First-principles data

| compound | system | method | shortest bond from adsorbate C to surface Ge [Å] | shortest bond from adsorbate O to surface Ge [Å] | largest change in C-O bond length on adsorption [Å] | largest change in C-C bond length on adsorption [Å] | largest change in O-H bond length on adsorption [Å] |
|---|---|---|---|---|---|---|---|
| acetylacetone (enol) adsorbed on bare Ge(111), with adatoms and rest atoms (2×2) | associative (non-dissociative) adsorption at 0.60 nm⁻² | r2SCAN+rVV10 | 2.12 | 1.92 | 0.107 | 0.104 | -0.060 |